DFT results

* interstitial O in a stack of monoclinic HfO2(010) between TiN(001) electrodes, 2.3 Å inside the electrode from interface 1, 9.4×10¹³ per cm²: DFT (PBEsol) (remark: one site in one model; the defect moves or rebonds away from this site; not checked against measurements) defect formation energy at the electrode Fermi level, referenced to O2 molecules -0.05 eV